DD-PBE0 on HSE06 geometries run on A-type La2O3, Zn_La, charge +2, spin 3/2, about C3v symmetry, nucleus: La with 7 O at 2.30 to 2.70 Å, 2.7 Å from the atom with the most spin, mean of 3 alike (remark: a lower, rearranged state exists; the ground state is unsure; the isotropic part lacks core polarization) finished: isotropic part of the ¹³⁹La hyperfine tensor = -4.43 MHz, anisotropic ¹³⁹La hyperfine coupling constant b (A∥ = a + 2b) = 9.51 MHz